Simulation summary

| Compound | System | Theory | Remark | Result |
|---|---|---|---|---|
| CCCCC adsorbed on the I-precovered (3.3 nm⁻²), Al/Co-terminated CoAl(110) surface | slab area 0.91 × 10⁻¹⁴ cm² per cell | RPBE//rev-vdW-DF2 | the same calculation in rev-vdW-DF2 missed its lab check on clean surfaces | formation energy relative to CH4(g) and H2(g) 10.99 eV; weakening of adsorption relative to the clean surface (positive if weaker) 1.08 eV |
| OH-terminated α-cristobalite SiO2(101) with 4.9 single Si-OH groups per nm² | band of the bend of OH bonded to Si (mixed with the motion of the slab's own bonds; Si-O stretch of OH bonded to Si; the lower in wavenumber of 2 such; 2 modes per cell) at the reacting site after the step O-HfCl3* + HCOOH → O-HfCl2(O2CH)* + HCl (earlier: HfCl4 binds at O-H and loses Cl as HCl), computational cell 1.6 nm² in area | rev-vdW-DF2 | not checked against measurements; the product may have lower forms; less sure, as it couples to atoms that were held | IR band intensity per simulation cell (electric field along the surface normal) 120 km/mol |